Q: What does r2SCAN give for cubic Cu-In compound CuIn2 (Fm-3m, no. 225)?
A: The B_0 is 70 GPa.

Task: estimate the MACE-MPA-0 (machine-learned potential) result for cubic Ni-Pd-In compound NiPd3In8 (Pm-3m, no. 221).
Answer: B_0 68 GPa

Q: What does SG4 give for tetragonal beryllium zinc sulfide BeZnS2 (P-4m2, no. 115)?
A: The B_0 is 88 GPa.

Task: estimate the PET-MAD-S 1.6 (machine-learned potential) result for monoclinic Na2SrSiS3Se (Cm, no. 8).
Answer: B_0 29 GPa